Simulation summary

Fe<sub>2</sub>Ni<sub>5</sub>Pt<sub>2</sub> (space group C2/m) by r2SCAN meta-GGA → resistivity times mean free path along worst axis 15.1 ×10⁻¹⁶ Ω m², spin polarisation of current 61 %
Cr<sub>3</sub>Ta<sub>4</sub> (space group P6/mmm) by r2SCAN meta-GGA → interband ε2 (0.5 eV) 54, interband ε2 (0.75 eV) 47, interband ε2 (1 eV) 53, interband ε2 (1.25 eV) 48, interband ε2 (1.5 eV) 39, interband ε2 (2 eV) 36
C<sub>6</sub>H<sub>7</sub>BrO<sub>3</sub> (space group P2<sub>1</sub>2<sub>1</sub>2<sub>1</sub>) by HSE06 hybrid DFT → calculated band gap 5.36 eV
Ba<sub>2</sub>O<sub>6</sub>PdY (space group Fm-3m) by r2SCAN meta-GGA → mean Bader charge (Ba) 1.59 e, mean Bader charge (Y) 2.17 e, mean Bader charge (Pd) 1.66 e, mean Bader charge (O) -1.17 e
BaCCuF<sub>2</sub>O<sub>3</sub> (space group P6<sub>3</sub>/m) by r²SCAN+U → mean Bader basin volume (Ba) 22.7 Å³, mean Bader basin volume (Cu) 9.2 Å³, mean Bader basin volume (C) 2.8 Å³, mean Bader basin volume (O) 12.5 Å³, mean Bader basin volume (F) 13.5 Å³
C<sub>7</sub>H<sub>5</sub>N<sub>3</sub>O<sub>2</sub> (space group P-1) by r²SCAN+rVV10 → elastic constant (C44) 19.3 GPa, elastic constant (C55) 6.9 GPa, elastic constant (C66) 8.8 GPa, elastic constant (C14) 1.5 GPa, elastic constant (C15) 0.7 GPa, elastic constant (C16) 0.5 GPa
La<sub>2</sub>Rh<sub>3</sub>Sn (space group R-3m) by r2SCAN meta-GGA → interband ε2 (3 eV) 17, interband ε2 (5 eV) 9.1
CuS<sub>3</sub>ScSn (space group Cmcm) by HSE06 hybrid DFT → calculated least direct gap 2.18 eV, calculated band gap with spin-orbit coupling 1.54 eV, calculated least direct gap with spin-orbit coupling 2.17 eV